Simulation summary

Calculations on cubic NaTaO3 (Pm-3m) with MACE-MPA-0+D3(BJ) (machine-learned potential) yield a structural energy difference relative to the Fd-3m form of -97.85 meV atom⁻¹.
With SevenNet-0 (machine-learned potential), we obtain for stishovite (SiO2) (P42/mnm) a structural energy difference relative to the Fd-3m form of 187.7 meV atom⁻¹.
With PET-MAD-S 1.6 (machine-learned potential), we obtain for hexagonal HfS2 (P63/mmc) (remark: doubtful: it includes the strain energy of another functional's geometry) a structural energy difference relative to the Fd-3m form of 249.2 meV atom⁻¹.
Calculations on fluorite-type SnO2 (Fm-3m) with LAK yield a structural energy difference relative to the Fd-3m form of 3.90 meV atom⁻¹.